Computed values

Formula & Space group & Functional & Energy relative to the composition-weighted average of HfSb$_{2}$ and HfBi$_{2}$ in their P4/nmm forms [meV atom⁻¹] \\
\hline
Hf$_{4}$Bi$_{7}$Sb & I$\bar{4}$2m & r²SCAN & -2.954 \\